First-principles data

Mg8PdPt2 (Immm) was studied in r²SCAN, where its first-step mass loss due to Mg release equals 3.5 %.

Within r²SCAN, MgRhSb (#216) is found to have a first-step mass loss due to Mg release of 4.9 %.

Mg$_{7}$Pt$_{2}$Au$_{2}$ (#44) was studied in r²SCAN, where its first-step mass loss due to Mg release equals 5.1 %.

Within r²SCAN, ordered Mg$_{0.75}$Hg$_{0.25}$Te (#215) is found to have a first-step mass loss due to Mg release of 4.7 %.